First-principles data

PBEsol ΔSCF on r2SCAN+rVV10 geometries run on (101)-oriented α-cristobalite SiO2 with a single-silanol surface concentration of 4.9 × 10¹⁴ cm⁻², C atom (in C10H31N5Ta; bonded to 3 H and N; one of 10 alike) of reacted Ta(NMe2)5 (turned into C10H31N5Ta (with H from the slab, on O)), 0.61 nm⁻² coverage (remark: not checked against measurements; other products may be lower) finished: core-level C 1s binding-energy shift (relative to C bonded to 3 H and N in gaseous Ta(NMe2)5) = -0.06 eV
PBEsol ΔSCF on r2SCAN+rVV10 geometries run on Si(100)-(2×1) slab with one OH at the same end of every dimer in a row and one H at the opposite end, C atom (in C7H6O; bonded to H, O and C, and to Si of the surface) of reacted benzaldehyde (inserted into a surface Si-Si bond), 0.85 nm⁻² coverage (remark: not checked against measurements; other products may be lower) finished: core-level C 1s binding-energy shift (relative to C bonded to H, O and C in gaseous benzaldehyde) = -2.79 eV
HSE06 ΔSCF on r2SCAN+rVV10 geometries run on hydroxylated (-111) face of monoclinic-phase ZrO2 bearing 4.5 bridging OH groups per square nanometer, C atom (in C5H9O2; bonded to 4 C) of reacted tBuCOOH (split into C5H9O2 (on Zr) and H (on O)), 0.75 nm⁻² coverage (remark: not checked against measurements; other products may be lower) finished: core-level C 1s binding-energy shift (relative to C bonded to 4 C in gaseous tBuCOOH) = -1.06 eV
PBEsol ΔSCF on r2SCAN+rVV10 geometries run on bare, unpassivated (001) surface of the monoclinic polymorph of HfO2, C atom (in C5H7O2; bonded to O and 2 C; one of 2 alike) of reacted acetylacetone (enol) (split into C5H7O2 (on Hf) and H (on O)), 0.95 nm⁻² coverage (remark: not checked against measurements; the surface is metastable, as it has a lower form; other products may be lower; less sure, as electrons probably drifted into a level that the hole pulls down) finished: shift in carbon 1s binding energy from that of carbon bonded to O and 2 C in gaseous acetylacetone at heavy-atom distances of 1.31, 1.38 and 1.49 Å = 0.18 eV
PBEsol ΔSCF on r2SCAN geometries run on alpha-aluminum(III) oxide, C_i defect, charge +4, atom: C with 4 O at 1.37 to 1.43 Å and 2 Al at 2.18 to 2.24 Å, part of the defect (remark: such values missed their lab check; metastable, as the same atoms form a lower defect; less sure, as charge may have moved towards the hole) finished: C 1s binding energy minus that of carbon substituting for aluminum in charge state +1 = 2.35 eV
RPBE ΔSCF on r2SCAN+rVV10 geometries run on O-covered Mo(110) (0.50 ML, threefold sites, 2×1), C atom (in C2H8NSi; bonded to 3 H and N; one of 2 alike) of reacted SiH3(NMe2) (split into C2H8NSi (on Mo and O) and H (on Mo)), 0.89 nm⁻² coverage (remark: not checked against measurements; other products may be lower) finished: core-level C 1s binding-energy shift (relative to C bonded to 3 H and N in gaseous SiH3(NMe2), after adding the adsorbate-free surface's work function) = -0.78 eV
r2SCAN ΔSCF on r2SCAN+rVV10 geometries run on bare Ru(0001), C atom (bonded to 3 C and Ru; one of 2 alike) of intact adsorbed Ru(EtCp)2, coverage 0.99 per nm² (remark: not checked against measurements; at best metastable, as a reacted form is lower; the hole is probably overscreened in this small cell; a charge-transfer final state, so the main line may lie higher) finished: core-level C 1s binding-energy shift (relative to C bonded to 3 C and Ru in gaseous Ru(EtCp)2, after adding the adsorbate-free surface's work function) = 0.45 eV, final-state (screening) part of the C 1s shift (relative to C bonded to 3 C and Ru in gaseous Ru(EtCp)2, after adding the adsorbate-free surface's work function) = -1.61 eV
RPBE ΔSCF on r2SCAN+rVV10 geometries run on Ir(111), with a quarter layer of O in fcc hollows (2×2), C atom (bonded to 3 H and In; one of 3 alike) of intact adsorbed InMe3, coverage 0.98 per nm² (remark: not checked against measurements; at best metastable, as a reacted form is lower) finished: C 1s core-electron binding energy shift (ΔCEBE) from C attached to 3 H and one In in gaseous Me3In, with the substrate's pre-adsorption work function φ added = -1.83 eV
r2SCAN ΔSCF run on 4H-carborundum, Hf_Si defect, 4H polytype, charge 0, on the Si site with 4 C at 1.88 to 1.89 Å, atom: C with 4 Si at 1.91 to 1.92 Å, 3.0 Å from the defect (remark: such values missed their lab check) finished: C 1s binding energy shift with respect to the corresponding site in the pristine bulk = 0.21 eV, C 1s core-level shift with respect to the site-averaged pristine bulk value = 0.23 eV, C 1s initial-state CLS vs. the equivalent site in defect-free bulk = 0.32 eV, final-state contribution to the C 1s core-level shift relative to the same site in the perfect crystal = -0.11 eV
r2SCAN ΔSCF on r2SCAN+rVV10 geometries run on β-Si3N4(0001) with 6.0 NH2 and 6.0 NH per nm², C atom (bonded to H, O and 2 C; one of 4 alike) of intact adsorbed Hf(OiPr)4, coverage 0.67 per nm² (remark: not checked against measurements) finished: core-level C 1s binding-energy shift (relative to C bonded to H, O and 2 C in gaseous Hf(OiPr)4) = -1.30 eV, initial-state part of the C 1s shift (relative to C bonded to H, O and 2 C in gaseous Hf(OiPr)4) = -0.46 eV, final-state (screening) part of the C 1s shift (relative to C bonded to H, O and 2 C in gaseous Hf(OiPr)4) = -0.84 eV